Relaxed structures from a DFT study of Mo on Si's site at the C core of the basal 90° Shockley partial in SiC (P63mc)

They can include metastable forms and reference structures, such as a clean host or a free molecule. Learned potentials proposed many of the starting structures, and made any amorphous part.

The defect in the dipole's cell (C448MoSi447, charge +1, net moment 1 μB), relaxed in r2SCAN:
896
Lattice="19.5304 -20.1947 -1.4829 17.7455 20.1947 1.5496 0 0 12.3107" pbc="T T T"
C 7.019 -2.972 -0.08
Si 5.322 -2.263 -0.084
C 19.099 -17.971 -0.022
Si 20.9 -17.348 -0.019
C 20.983 -15.453 0.003
C 15.688 -15.423 -0.008
Si 17.463 -14.8 0
Si 22.776 -14.829 0.011
C 17.499 -12.907 0.018
C 22.815 -12.922 0.031
Si 15.737 -12.273 0.016
Si 21.042 -12.287 0.028
C 10.429 -10.413 0.022
C 15.736 -10.395 0.031
C 21.052 -10.392 0.042
Si 13.963 -9.776 0.03
Si 19.272 -9.76 0.041
C 8.648 -7.948 0.007
C 13.942 -7.899 0.045
Si 10.419 -7.35 0.034
C 31.808 -5.317 0.031
Si 6.938 -4.851 -0.034
Si 28.177 -4.585 0.037
C 33.726 -2.811 0.001
C 28.167 -2.608 0.002
Si 31.96 -2.155 -0.016
Si 26.389 -12.313 0.051
C 26.399 -10.396 0.055
Si 24.618 -9.749 0.052
C 19.251 -7.864 0.056
C 24.615 -7.832 0.064
C 29.972 -7.826 0.053
Si 15.697 -7.258 0.053
Si 21.022 -7.232 0.063
Si 26.398 -7.182 0.067
C 10.411 -5.5 0.051
C 15.647 -5.375 0.073
C 20.97 -5.339 0.081
C 26.382 -5.259 0.079
Si 12.138 -4.81 0.063
Si 17.394 -4.728 0.079
Si 22.738 -4.696 0.09
C 12.081 -2.927 0.091
C 17.283 -2.835 0.1
C 22.626 -2.8 0.118
Si 10.317 -2.362 0.076
Si 15.487 -2.219 0.103
Si 20.797 -2.189 0.109
Si 26.232 -2.087 0.129
C 10.034 -0.508 0.137
C 15.269 -0.334 0.127
C 20.588 -0.305 0.127
Si 18.776 0.323 0.113
Si 13.442 0.277 0.152
Si 24.05 0.375 0.186
C 25.862 -0.222 0.298
C 29.6 -0.198 1.307
C 2.905 -0.322 1.437
Si 4.741 0.272 1.396
Si 31.408 0.394 1.435
Si 18.244 -17.332 1.519
C 23.655 -15.471 1.549
C 18.327 -15.442 1.537
Si 14.834 -14.773 1.533
Si 20.111 -14.813 1.544
Si 7.768 -7.343 1.54
C 7.778 -5.483 1.528
C 4.426 -2.888 1.472
C 30.991 -2.759 1.535
Si 7.82 -2.452 1.517
Si 2.703 -2.219 1.468
Si 34.662 -2.188 1.534
Si 29.202 -2.063 1.504
C 7.791 -0.611 1.461
C 34.866 -0.292 1.499
Si 36.676 0.333 1.513
C 4.941 2.177 1.458
C 31.583 2.277 1.504
Si 6.767 2.797 1.502
Si 33.361 2.886 1.52
Si 28.168 3.027 1.528
C 6.817 4.695 1.518
C 28.181 4.87 1.542
Si 29.95 5.456 1.542
Si 10.43 10.437 1.545
C 15.797 12.309 1.533
C 21.099 12.283 1.539
Si 17.582 12.93 1.532
Si 22.872 12.888 1.54
Si 12.24 12.972 1.53
C 17.639 14.823 1.513
C 22.908 14.764 1.52
Si 19.431 15.449 1.51
Si 14.095 15.483 1.508
C 19.547 17.345 1.484
Si 17.805 17.993 1.482
C 14.857 -12.892 1.552
C 20.151 -12.914 1.563
C 25.486 -12.938 1.586
Si 13.092 -12.267 1.551
Si 18.384 -12.282 1.56
Si 23.71 -12.293 1.576
C 13.087 -10.403 1.565
C 18.389 -10.394 1.575
C 23.724 -10.388 1.587
Si 11.313 -9.801 1.563
Si 16.614 -9.763 1.574
Si 21.941 -9.755 1.585
Si 27.291 -9.749 1.597
C 11.301 -7.94 1.571
C 16.589 -7.874 1.589
C 21.928 -7.851 1.599
C 27.295 -7.82 1.602
Si 13.053 -7.291 1.583
Si 18.352 -7.243 1.597
Si 23.706 -7.212 1.606
Si 29.078 -7.176 1.591
C 13.016 -5.417 1.603
C 18.297 -5.355 1.615
C 23.666 -5.311 1.624
C 29.09 -5.239 1.578
Si 9.539 -4.886 1.581
Si 14.75 -4.749 1.612
Si 20.055 -4.715 1.623
Si 25.445 -4.651 1.629
Si 30.921 -4.664 1.566
C 9.544 -3.027 1.618
C 14.646 -2.856 1.636
C 19.939 -2.821 1.645
Si 12.854 -2.257 1.643
Si 18.129 -2.202 1.641
C 10.506 2.099 1.629
C 15.944 2.202 1.631
C 21.256 2.229 1.636
C 26.436 2.389 1.636
Si 12.311 2.767 1.629
Si 17.705 2.837 1.626
Si 22.989 2.88 1.639
C 12.241 4.673 1.593
C 17.619 4.725 1.603
C 22.925 4.761 1.607
Si 8.631 5.295 1.563
Si 14.026 5.332 1.594
Si 19.382 5.365 1.601
Si 24.665 5.434 1.594
C 8.638 7.223 1.554
C 13.995 7.24 1.574
C 19.342 7.257 1.581
C 24.646 7.301 1.577
C 29.955 7.322 1.56
Si 12.208 7.867 1.568
Si 17.56 7.879 1.576
Si 22.87 7.896 1.578
Si 28.181 7.927 1.562
C 12.207 9.78 1.551
C 17.55 9.77 1.557
C 22.857 9.766 1.564
Si 15.776 10.407 1.551
Si 21.089 10.397 1.558
Si 26.398 10.384 1.566
C 25.356 -2.748 1.665
Si 23.491 -2.162 1.662
C 12.544 -0.377 1.703
C 17.928 -0.316 1.653
C 23.233 -0.281 1.711
Si 10.629 0.184 1.748
Si 16.111 0.309 1.659
Si 21.425 0.34 1.67
Si 26.616 0.549 1.874
Si 28.84 0.556 2.816
C 6.966 -3.023 3.047
Si 5.291 -2.27 3.02
C 5.471 -0.364 2.985
C 32.221 -0.264 2.986
Si 2.053 0.317 2.985
Si 7.249 0.257 2.951
Si 34.03 0.352 3.033
C 7.638 2.122 3.03
C 2.234 2.21 3.002
C 29.009 2.395 3.045
Si 4.049 2.824 3.003
Si 30.769 2.95 3.05
Si 16.774 15.463 3.048
C 16.886 17.362 3.026
C 19.097 -17.971 3.058
Si 20.897 -17.346 3.063
C 20.981 -15.452 3.082
C 15.688 -15.423 3.069
Si 17.464 -14.8 3.077
Si 22.774 -14.827 3.091
C 17.499 -12.907 3.096
C 22.814 -12.921 3.11
Si 15.737 -12.273 3.094
Si 21.041 -12.287 3.106
Si 26.388 -12.312 3.131
C 10.429 -10.413 3.098
C 15.736 -10.395 3.109
C 21.052 -10.391 3.12
C 26.399 -10.395 3.134
Si 13.963 -9.775 3.106
Si 19.272 -9.76 3.118
Si 24.618 -9.749 3.13
C 8.647 -7.948 3.083
C 13.941 -7.897 3.119
C 19.251 -7.864 3.133
C 24.615 -7.832 3.142
C 29.972 -7.826 3.13
Si 10.416 -7.344 3.105
Si 15.696 -7.256 3.129
Si 21.022 -7.232 3.14
Si 26.398 -7.182 3.144
C 10.404 -5.49 3.12
C 15.644 -5.373 3.148
C 31.808 -5.317 3.108
Si 6.917 -4.877 3.068
Si 12.133 -4.808 3.144
Si 28.177 -4.585 3.114
C 33.727 -2.811 3.078
C 28.168 -2.607 3.08
Si 31.96 -2.155 3.061
C 34.201 2.239 3.057
Si 9.53 2.684 3.138
C 9.522 4.622 3.115
C 14.939 4.708 3.138
C 20.28 4.737 3.145
C 25.55 4.832 3.134
C 30.812 4.819 3.076
Si 5.924 5.345 3.055
Si 11.32 5.294 3.124
Si 16.712 5.352 3.137
Si 22.033 5.383 3.141
Si 27.303 5.471 3.091
C 11.311 7.219 3.106
C 16.673 7.251 3.117
C 21.998 7.267 3.12
C 27.297 7.329 3.099
Si 9.532 7.866 3.095
Si 14.887 7.872 3.111
Si 20.221 7.883 3.116
Si 25.521 7.916 3.112
C 9.537 9.789 3.084
C 14.882 9.772 3.093
C 20.207 9.765 3.098
C 25.512 9.775 3.105
Si 13.105 10.416 3.087
Si 18.437 10.402 3.093
Si 23.739 10.388 3.1
C 13.125 12.329 3.072
C 18.454 12.297 3.074
C 23.74 12.261 3.084
Si 14.918 12.943 3.069
Si 20.231 12.915 3.074
C 14.971 14.841 3.051
C 20.283 14.803 3.055
Si 22.064 15.414 3.054
C 20.97 -5.339 3.158
C 26.383 -5.259 3.157
Si 17.392 -4.727 3.155
Si 22.738 -4.696 3.168
C 12.067 -2.921 3.179
C 17.277 -2.834 3.175
C 22.626 -2.8 3.196
Si 10.296 -2.385 3.202
Si 15.477 -2.218 3.177
Si 20.797 -2.189 3.186
Si 26.231 -2.087 3.207
C 15.244 -0.333 3.197
C 20.588 -0.304 3.204
Si 13.402 0.275 3.227
Si 18.776 0.323 3.189
C 13.245 2.169 3.175
C 18.612 2.215 3.169
C 23.873 2.261 3.184
Si 15.022 2.815 3.165
Si 20.361 2.852 3.17
Si 25.572 2.975 3.172
Si 24.051 0.375 3.263
C 25.861 -0.222 3.376
C 9.828 -0.553 3.451
C 8.249 -0.554 4.223
C 29.601 -0.198 4.384
Si 7.867 -2.395 4.542
C 2.873 -0.321 4.538
Si 4.673 0.297 4.522
Si 31.408 0.394 4.512
C 4.913 2.189 4.549
C 17.987 19.89 4.538
Si 18.243 -17.332 4.598
C 23.652 -15.467 4.631
C 18.326 -15.441 4.615
Si 14.834 -14.773 4.611
Si 20.11 -14.812 4.623
C 14.857 -12.892 4.629
C 20.151 -12.913 4.641
Si 13.092 -12.267 4.628
Si 18.383 -12.282 4.638
C 13.087 -10.403 4.641
Si 11.313 -9.801 4.638
C 11.3 -7.938 4.644
Si 7.766 -7.355 4.621
C 7.777 -5.504 4.61
Si 30.921 -4.664 4.644
C 4.408 -2.887 4.561
C 30.991 -2.759 4.612
Si 2.688 -2.219 4.557
Si 34.66 -2.188 4.613
Si 29.202 -2.063 4.581
C 34.864 -0.292 4.579
Si 36.672 0.333 4.596
C 31.583 2.277 4.582
Si 6.752 2.793 4.566
Si 33.361 2.886 4.597
Si 28.169 3.027 4.605
C 6.81 4.692 4.595
C 28.181 4.87 4.619
Si 8.624 5.289 4.641
Si 29.95 5.456 4.619
C 8.636 7.221 4.633
C 29.955 7.322 4.637
Si 12.205 7.863 4.643
Si 28.181 7.926 4.639
C 12.207 9.777 4.627
C 17.55 9.769 4.634
C 22.857 9.766 4.64
Si 10.43 10.436 4.622
Si 15.776 10.406 4.628
Si 21.087 10.394 4.635
Si 26.398 10.384 4.642
C 15.797 12.309 4.61
C 21.094 12.277 4.617
Si 17.582 12.93 4.609
Si 22.865 12.878 4.62
Si 12.24 12.972 4.608
C 22.893 14.749 4.603
C 17.638 14.823 4.591
Si 19.429 15.448 4.589
Si 14.095 15.483 4.586
C 19.542 17.346 4.565
Si 17.8 17.993 4.561
C 25.486 -12.94 4.665
Si 23.71 -12.294 4.655
C 18.388 -10.394 4.653
C 23.724 -10.389 4.665
Si 16.614 -9.763 4.651
Si 21.941 -9.755 4.663
Si 27.291 -9.749 4.675
C 16.589 -7.874 4.665
C 21.928 -7.851 4.677
C 27.295 -7.82 4.68
Si 13.053 -7.293 4.658
Si 18.352 -7.242 4.673
Si 23.706 -7.212 4.683
Si 29.078 -7.176 4.668
C 13.017 -5.42 4.678
C 18.297 -5.355 4.691
C 23.666 -5.311 4.701
C 29.09 -5.239 4.655
Si 9.537 -4.911 4.667
Si 14.751 -4.75 4.689
Si 20.055 -4.715 4.7
Si 25.445 -4.651 4.706
C 9.546 -3.078 4.718
C 14.648 -2.857 4.713
C 19.939 -2.821 4.72
C 25.356 -2.748 4.742
Si 12.86 -2.259 4.726
Si 18.128 -2.202 4.714
Si 23.491 -2.162 4.739
C 17.925 -0.316 4.725
Si 16.106 0.308 4.727
Si 21.426 0.34 4.746
C 10.502 2.087 4.706
C 15.944 2.201 4.705
C 21.256 2.229 4.713
C 26.435 2.389 4.713
Si 12.302 2.767 4.703
Si 17.705 2.837 4.702
Si 22.99 2.88 4.716
C 12.237 4.671 4.67
C 17.619 4.725 4.68
C 22.926 4.761 4.684
Si 14.022 5.33 4.671
Si 19.382 5.365 4.679
Si 24.665 5.434 4.671
C 13.993 7.238 4.651
C 19.342 7.257 4.658
C 24.646 7.301 4.654
Si 17.56 7.879 4.653
Si 22.87 7.895 4.655
C 12.557 -0.378 4.794
C 23.234 -0.281 4.789
Si 10.674 0.186 4.903
Si 26.616 0.548 4.95
Si 7.47 0.212 5.861
Si 28.84 0.556 5.892
C 5.594 -0.361 5.995
C 19.095 -17.969 6.138
Si 20.896 -17.344 6.145
C 15.688 -15.423 6.147
Si 6.929 -4.856 6.132
C 7 -2.983 6.091
Si 5.319 -2.259 6.079
Si 31.96 -2.155 6.139
C 32.219 -0.264 6.065
Si 2.043 0.321 6.078
Si 34.028 0.352 6.112
C 7.675 2.111 6.072
C 2.228 2.213 6.087
C 34.2 2.24 6.136
C 29.009 2.395 6.123
Si 4.042 2.831 6.09
Si 30.769 2.95 6.127
Si 5.925 5.341 6.133
C 13.124 12.329 6.149
Si 14.918 12.943 6.146
C 14.97 14.841 6.129
C 20.278 14.802 6.134
Si 22.057 15.413 6.136
Si 16.773 15.463 6.127
C 16.884 17.362 6.106
C 20.98 -15.451 6.162
Si 17.463 -14.799 6.156
Si 22.774 -14.826 6.172
C 17.499 -12.907 6.173
C 22.814 -12.921 6.189
Si 15.737 -12.273 6.171
Si 21.041 -12.286 6.184
Si 26.389 -12.314 6.208
C 10.43 -10.414 6.175
C 15.736 -10.396 6.186
C 21.052 -10.391 6.198
C 26.399 -10.396 6.211
Si 13.964 -9.776 6.183
Si 19.272 -9.76 6.196
Si 24.619 -9.75 6.208
C 8.649 -7.955 6.163
C 13.942 -7.9 6.195
C 19.251 -7.864 6.21
C 24.615 -7.832 6.22
C 29.972 -7.826 6.208
Si 10.42 -7.355 6.185
Si 15.697 -7.258 6.205
Si 21.022 -7.232 6.218
Si 26.398 -7.182 6.222
C 10.412 -5.507 6.201
C 15.647 -5.375 6.223
C 20.97 -5.34 6.235
C 26.382 -5.259 6.235
C 31.808 -5.317 6.186
Si 12.139 -4.819 6.222
Si 17.394 -4.728 6.232
Si 22.738 -4.696 6.245
Si 28.177 -4.585 6.192
C 33.726 -2.811 6.157
C 28.167 -2.608 6.157
C 13.25 2.17 6.247
C 18.614 2.215 6.244
Si 9.545 2.691 6.21
Si 15.024 2.817 6.239
Si 20.362 2.852 6.246
Si 25.572 2.975 6.249
C 9.528 4.626 6.192
C 14.94 4.709 6.214
C 20.281 4.737 6.222
C 25.55 4.832 6.211
C 30.812 4.818 6.153
Si 11.322 5.296 6.202
Si 16.713 5.353 6.214
Si 22.033 5.383 6.219
Si 27.303 5.471 6.169
C 11.312 7.22 6.184
C 16.674 7.251 6.194
C 21.998 7.267 6.197
C 27.297 7.328 6.177
Si 9.532 7.865 6.171
Si 14.887 7.872 6.187
Si 20.221 7.883 6.194
Si 25.521 7.915 6.189
C 9.537 9.789 6.161
C 14.882 9.772 6.17
C 20.207 9.765 6.177
C 25.512 9.773 6.183
Si 13.105 10.415 6.164
Si 18.437 10.402 6.171
Si 23.737 10.384 6.178
C 18.453 12.297 6.152
C 23.738 12.255 6.162
Si 20.229 12.914 6.152
C 12.084 -2.935 6.258
C 17.283 -2.835 6.251
C 22.626 -2.8 6.273
Si 10.319 -2.408 6.283
Si 15.486 -2.219 6.252
Si 20.797 -2.189 6.262
Si 26.231 -2.087 6.284
C 15.262 -0.334 6.272
C 20.589 -0.305 6.279
Si 13.43 0.276 6.304
Si 18.779 0.323 6.262
Si 24.05 0.375 6.341
C 23.872 2.261 6.262
C 25.861 -0.222 6.453
C 9.898 -0.574 6.555
C 8.318 -0.559 7.254
C 29.597 -0.198 7.461
C 4.428 -2.879 7.627
Si 7.894 -2.39 7.605
Si 2.704 -2.217 7.628
C 2.923 -0.32 7.598
Si 4.758 0.289 7.566
Si 31.407 0.394 7.59
C 4.935 2.183 7.617
Si 6.776 2.769 7.621
C 19.537 17.345 7.649
Si 17.796 17.993 7.644
C 17.981 19.89 7.625
Si 18.242 -17.33 7.677
C 23.658 -15.475 7.707
C 18.325 -15.44 7.693
Si 14.834 -14.773 7.689
Si 20.109 -14.811 7.701
C 14.857 -12.893 7.707
C 20.15 -12.913 7.719
C 25.489 -12.947 7.741
Si 13.093 -12.268 7.706
Si 18.383 -12.281 7.716
Si 23.712 -12.296 7.732
C 13.089 -10.404 7.719
C 18.388 -10.394 7.731
C 23.725 -10.39 7.743
Si 11.314 -9.805 7.717
Si 16.614 -9.763 7.729
Si 21.942 -9.756 7.741
C 11.304 -7.946 7.723
C 16.589 -7.875 7.743
Si 7.767 -7.353 7.695
Si 13.056 -7.299 7.736
Si 29.078 -7.176 7.746
C 7.779 -5.498 7.679
C 29.09 -5.239 7.733
Si 9.543 -4.921 7.744
Si 30.92 -4.664 7.722
C 30.99 -2.759 7.69
Si 34.659 -2.187 7.692
Si 29.201 -2.064 7.659
C 34.861 -0.292 7.659
Si 36.67 0.334 7.678
C 31.582 2.277 7.66
Si 33.36 2.886 7.676
Si 28.169 3.026 7.682
C 6.82 4.678 7.666
C 12.243 4.673 7.747
C 28.181 4.87 7.697
Si 8.629 5.29 7.715
Si 14.026 5.332 7.748
Si 24.665 5.434 7.749
Si 29.95 5.456 7.696
C 8.637 7.221 7.71
C 13.995 7.24 7.729
C 19.342 7.257 7.736
C 24.646 7.301 7.732
C 29.955 7.322 7.714
Si 12.207 7.865 7.72
Si 17.561 7.879 7.73
Si 22.87 7.894 7.733
Si 28.182 7.925 7.716
C 12.207 9.779 7.705
C 17.551 9.77 7.712
C 22.856 9.764 7.719
Si 10.43 10.437 7.699
Si 15.776 10.407 7.706
Si 21.088 10.395 7.713
Si 26.398 10.38 7.721
C 15.797 12.309 7.688
C 21.097 12.28 7.694
Si 17.581 12.93 7.688
Si 22.869 12.883 7.697
Si 12.24 12.972 7.685
C 17.636 14.823 7.67
C 22.903 14.758 7.678
Si 19.426 15.448 7.67
Si 14.095 15.483 7.664
Si 27.291 -9.749 7.752
C 21.928 -7.851 7.755
C 27.295 -7.82 7.758
Si 18.352 -7.243 7.751
Si 23.706 -7.213 7.761
C 13.025 -5.429 7.754
C 18.298 -5.356 7.768
C 23.666 -5.311 7.779
Si 14.757 -4.754 7.766
Si 20.056 -4.715 7.777
Si 25.445 -4.651 7.784
C 9.562 -3.093 7.794
C 14.665 -2.862 7.789
C 19.941 -2.822 7.798
C 25.356 -2.747 7.82
Si 12.883 -2.265 7.801
Si 18.133 -2.203 7.791
Si 23.491 -2.162 7.817
C 17.938 -0.317 7.8
Si 16.127 0.309 7.8
Si 21.424 0.339 7.824
C 10.52 2.08 7.78
C 15.95 2.202 7.78
C 21.255 2.229 7.791
C 26.436 2.389 7.791
Si 12.314 2.769 7.777
Si 17.709 2.838 7.778
Si 22.989 2.88 7.794
C 17.621 4.726 7.757
C 22.925 4.761 7.762
Si 19.383 5.366 7.756
C 12.605 -0.38 7.867
C 23.233 -0.281 7.866
Si 10.736 0.169 7.985
Si 26.614 0.548 8.026
Si 7.519 0.204 8.923
Si 28.841 0.556 8.972
C 5.643 -0.366 9.068
C 32.218 -0.264 9.143
Si 2.072 0.319 9.144
C 7.7 2.105 9.148
C 19.099 -17.97 9.213
Si 20.901 -17.346 9.218
C 20.982 -15.452 9.237
C 15.687 -15.423 9.225
Si 17.463 -14.799 9.233
Si 22.777 -14.829 9.246
Si 15.737 -12.273 9.249
C 8.649 -7.953 9.239
Si 6.934 -4.857 9.204
C 7.009 -2.985 9.154
C 33.725 -2.811 9.235
C 28.167 -2.608 9.235
Si 5.334 -2.259 9.151
Si 31.959 -2.155 9.217
Si 34.026 0.353 9.191
C 2.24 2.212 9.161
C 34.199 2.24 9.214
C 29.008 2.395 9.201
Si 4.059 2.82 9.163
Si 30.769 2.95 9.205
C 30.812 4.819 9.231
Si 5.931 5.33 9.205
Si 27.303 5.471 9.246
Si 9.533 7.867 9.248
C 9.538 9.79 9.239
C 14.883 9.773 9.247
Si 13.106 10.417 9.241
Si 18.438 10.403 9.248
C 13.124 12.329 9.227
C 18.455 12.298 9.23
C 23.739 12.256 9.239
Si 14.918 12.943 9.224
Si 20.232 12.916 9.23
C 14.97 14.841 9.207
C 20.284 14.805 9.211
Si 22.066 15.419 9.209
Si 16.772 15.463 9.206
C 16.882 17.362 9.186
C 17.499 -12.907 9.251
C 22.814 -12.923 9.265
Si 21.042 -12.287 9.261
Si 26.39 -12.314 9.284
C 10.43 -10.414 9.254
C 15.736 -10.396 9.264
C 21.052 -10.392 9.276
C 26.399 -10.396 9.288
Si 13.964 -9.777 9.262
Si 19.272 -9.76 9.273
Si 24.619 -9.75 9.285
C 13.942 -7.9 9.276
C 19.251 -7.864 9.288
C 24.615 -7.832 9.297
C 29.972 -7.826 9.286
Si 10.422 -7.359 9.262
Si 15.697 -7.259 9.284
Si 21.022 -7.232 9.296
Si 26.398 -7.182 9.3
C 10.419 -5.513 9.278
C 15.649 -5.377 9.303
C 20.97 -5.34 9.314
C 26.382 -5.259 9.312
C 31.808 -5.317 9.264
Si 12.15 -4.828 9.297
Si 17.396 -4.729 9.31
Si 22.738 -4.696 9.323
Si 28.177 -4.585 9.27
C 12.114 -2.953 9.329
C 17.289 -2.837 9.329
Si 10.359 -2.429 9.344
Si 15.497 -2.221 9.33
Si 20.797 -2.19 9.341
C 15.296 -0.335 9.343
Si 18.777 0.322 9.343
C 13.268 2.174 9.319
C 18.612 2.214 9.323
C 23.872 2.261 9.34
Si 9.567 2.699 9.277
Si 15.035 2.822 9.315
Si 20.361 2.852 9.325
Si 25.572 2.975 9.327
C 9.536 4.632 9.266
C 14.946 4.713 9.291
C 20.28 4.737 9.3
C 25.55 4.832 9.289
Si 11.329 5.302 9.277
Si 16.717 5.355 9.291
Si 22.033 5.383 9.297
C 11.314 7.224 9.261
C 16.676 7.253 9.271
C 21.998 7.266 9.276
C 27.297 7.328 9.254
Si 14.889 7.874 9.264
Si 20.221 7.883 9.272
Si 25.521 7.914 9.267
C 20.207 9.766 9.255
C 25.512 9.772 9.261
Si 23.738 10.385 9.255
C 22.626 -2.8 9.351
Si 26.232 -2.088 9.362
C 20.588 -0.305 9.359
Si 13.486 0.28 9.363
Si 24.05 0.375 9.418
C 25.863 -0.222 9.531
C 9.989 -0.603 9.58
C 8.472 -0.61 10.226
C 29.597 -0.198 10.54
Si 4.799 0.274 10.646
C 4.432 -2.888 10.695
Si 7.918 -2.392 10.659
Si 2.712 -2.216 10.701
Si 29.201 -2.064 10.737
C 2.935 -0.321 10.669
C 34.866 -0.292 10.733
Si 36.676 0.334 10.749
Si 31.407 0.395 10.669
C 4.952 2.175 10.695
C 31.582 2.278 10.738
Si 6.786 2.758 10.689
C 6.828 4.672 10.744
C 17.639 14.823 10.747
Si 19.431 15.45 10.745
Si 14.094 15.483 10.742
C 19.545 17.347 10.721
Si 17.803 17.994 10.718
C 17.997 19.891 10.695
Si 18.244 -17.331 10.752
C 23.659 -15.475 10.781
C 18.326 -15.441 10.77
Si 14.834 -14.772 10.767
Si 20.11 -14.812 10.777
C 14.857 -12.892 10.785
C 20.151 -12.914 10.796
C 25.489 -12.945 10.816
Si 13.093 -12.267 10.785
Si 18.383 -12.282 10.794
Si 23.712 -12.296 10.808
C 13.088 -10.403 10.798
C 18.389 -10.394 10.809
C 23.725 -10.39 10.82
Si 11.314 -9.802 10.796
Si 16.614 -9.763 10.807
Si 21.942 -9.756 10.818
Si 27.291 -9.749 10.83
C 11.302 -7.942 10.806
C 16.589 -7.875 10.822
C 21.928 -7.851 10.832
C 27.295 -7.82 10.835
Si 7.767 -7.351 10.771
Si 13.055 -7.297 10.818
Si 18.352 -7.243 10.83
Si 23.706 -7.212 10.839
Si 29.078 -7.176 10.824
C 7.782 -5.498 10.754
C 13.024 -5.426 10.838
C 18.298 -5.355 10.848
C 29.09 -5.239 10.811
Si 9.549 -4.923 10.817
Si 14.758 -4.754 10.845
Si 30.92 -4.664 10.8
C 30.99 -2.759 10.768
Si 34.662 -2.187 10.768
C 10.549 2.101 10.84
Si 12.333 2.783 10.847
Si 33.36 2.887 10.754
Si 28.169 3.027 10.761
C 12.253 4.684 10.823
C 17.62 4.726 10.835
C 22.925 4.761 10.84
C 28.181 4.87 10.775
Si 8.635 5.294 10.788
Si 14.033 5.338 10.824
Si 19.383 5.365 10.834
Si 24.665 5.434 10.827
Si 29.95 5.456 10.775
C 8.638 7.223 10.786
C 13.998 7.244 10.806
C 19.342 7.257 10.814
C 24.646 7.301 10.81
C 29.955 7.322 10.792
Si 12.21 7.869 10.797
Si 17.561 7.88 10.808
Si 22.87 7.895 10.811
Si 28.182 7.926 10.795
C 12.208 9.781 10.782
C 17.551 9.771 10.79
C 22.857 9.765 10.797
Si 10.431 10.437 10.777
Si 15.777 10.407 10.784
Si 21.088 10.396 10.79
Si 26.398 10.381 10.798
C 15.798 12.31 10.766
C 21.098 12.281 10.772
Si 17.583 12.93 10.765
Si 22.871 12.884 10.772
Si 12.24 12.972 10.763
C 22.907 14.758 10.752
C 23.666 -5.311 10.857
Si 20.055 -4.715 10.856
Si 25.445 -4.651 10.862
C 9.576 -3.104 10.851
C 14.67 -2.864 10.869
C 19.941 -2.822 10.878
C 25.356 -2.747 10.898
Si 12.893 -2.265 10.873
Si 18.131 -2.203 10.873
Si 23.491 -2.162 10.895
C 12.679 -0.375 10.907
C 17.933 -0.317 10.885
C 23.234 -0.281 10.944
Si 16.12 0.308 10.888
Si 21.424 0.339 10.903
C 15.946 2.202 10.863
C 21.255 2.229 10.869
C 26.436 2.389 10.869
Si 17.707 2.837 10.859
Si 22.989 2.88 10.872
Si 10.861 0.189 10.968
Si 26.614 0.549 11.106
Si 28.841 0.556 12.051
C 5.597 -0.408 12.159
C 32.22 -0.264 12.219
Mo 7.924 0.223 12.16
Si 2.069 0.317 12.21
C 2.241 2.21 12.234
Si 4.06 2.819 12.235
Si 34.029 0.352 12.266
C 7.741 2.214 12.279
C 34.2 2.24 12.29
C 29.008 2.395 12.279
Si 30.769 2.951 12.283
C 9.55 4.656 12.342
C 30.812 4.819 12.309
Si 5.931 5.333 12.282
Si 27.303 5.471 12.324
C 11.318 7.23 12.338
C 16.675 7.252 12.35
C 27.297 7.328 12.332
Si 9.534 7.868 12.326
Si 14.888 7.874 12.344
Si 25.521 7.916 12.345
C 9.538 9.79 12.317
C 14.883 9.773 12.326
C 20.208 9.766 12.332
C 25.512 9.774 12.339
Si 13.106 10.417 12.32
Si 18.438 10.403 12.326
Si 23.738 10.386 12.333
C 13.125 12.329 12.305
C 18.455 12.298 12.307
C 23.739 12.258 12.316
Si 14.918 12.943 12.302
Si 20.233 12.916 12.307
C 14.971 14.841 12.284
C 20.285 14.803 12.287
Si 22.067 15.417 12.282
Si 16.774 15.464 12.282
C 16.886 17.362 12.26
C 13.252 2.172 12.407
C 18.612 2.214 12.403
C 23.872 2.261 12.417
Si 9.627 2.747 12.36
Si 15.027 2.818 12.398
Si 20.361 2.852 12.403
Si 25.572 2.975 12.406
C 14.942 4.711 12.371
C 20.28 4.737 12.378
C 25.55 4.832 12.367
Si 11.341 5.314 12.355
Si 16.715 5.354 12.37
Si 22.033 5.383 12.375
C 21.998 7.267 12.353
Si 20.221 7.884 12.35
C 17.996 19.89 13.768
